Simulation summary

| crystal | space group | system | theory | mean atomic volume [A^3/atom] |
|---|---|---|---|---|
| monoclinic Mg₃MnO₄ (magnesium manganese oxide) | C2/m, no. 12 | - | PBEsol | 10 |
| monoclinic ordered Zr₀.₂₅Ti₀.₇₅Si | Pm, no. 6 | +2.4% biaxial strain in the (001) plane | PET-OMAD-S (machine-learned potential) | 16 |
| tetragonal Cs₂GeI₆Pb | P4/mmm, no. 123 | - | PBE | 48 |
| cubic intermetallic LiAg₂ | Fd3̄m, no. 227 | - | PBE | 20 |